Compound	Symmetry	Theory	Magnetic moment per atom [μ_B/atom]
CsKNiP₂	Cmcm, no. 63	r2SCAN meta-GGA	0.00